Calculated properties

formula, symmetry, system, theory, remark, electronic DOS in a window of about ±0.4 eV centered on the Fermi energy [states/eV per atom]
full-Heusler HfNi2Sn, Fm-3m, "Ta substituting for Hf, 1 in 8", WC, -, 0.503
PdPtGe, "P31m, No. 157", "Ga-on-Ge substitution (next to 6 Pd and 3 Pt), substituted fraction x = 1/9", PBEsol, -, 0.271
Y7Au2Te2, Imm2, "neutral Y vacancy (next to 3 Te), 33-atom cell", r2SCAN, -, 0.901
Ni₂Cu₃Al₃, "P-62m, No. 189", "neutral antisite Al on the Ni sublattice, 24-atom supercell", r2SCAN+rVV10, -, 0.207
Nb₆PtAg, "Pm-3, No. 200", "Li-on-Ag substitution, substituted fraction x = 1/4", LDA, -, 1.041
Si₄C₃Sn, "Cm, No. 8", -, optB88-vdW, -, 0.116
ScS, "P6₃/mmc, No. 194", -, HSE06, -, 0.329
ScCu₄P₂, "P4₂/mnm, No. 136", "neutral vacancy on the Cu sublattice, 28-atom supercell", PBEsol, -, 0.284
Ta₃W₃Mo, "R3m, No. 160", "Re-on-Mo substitution, substituted fraction x = 1/4", r2SCAN+rVV10, -, 0.551
Ca2Cu2AsSb, P-6m2, "neutral Cu vacancy (next to 3 Sb), 24-atom cell", HSE06, "doubtful: the average over energy may be far from the value at the Fermi level itself, and can even change the other way", 0.100
Ba₂Ag₃GaAl₄, "P-4m2, No. 115", "Cu-on-Ag substitution (5-fold site), 6.67% Cu doping", HSE06, -, 0.474
Ti₂Pt₂SSe₇, "P3m1, No. 156", -, LDA, -, 0.373